Computed values

Compound	Space group	Case	Theory	Result
TiSiC2	R3m	biaxially strained by +2% in the (0001) plane, cell otherwise fixed	WC	E(ε) − E(0) 12.42 meV atom⁻¹; avg. in-plane stress (+ = tension) 8.406 GPa
stishovite (SiO2)	-	-1.2% uniaxial strain parallel to [110]	BKS (force field)	E(ε) − E(0) 2.227 meV atom⁻¹; uniaxial stress (tension positive) -7.919 GPa
AlSb	-	+4.5% biaxial strain parallel to (001)	DFT-r2SCAN	E(ε) − E(0) 30.05 meV atom⁻¹; avg. in-plane stress (+ = tension) 3.455 GPa
GaBPSb	P3m1	-1.5% uniaxial strain parallel to [0001]	MACE-MPA-0 (machine-learned potential)	E(ε) − E(0) 1.957 meV atom⁻¹; uniaxial stress (tension positive) -2.082 GPa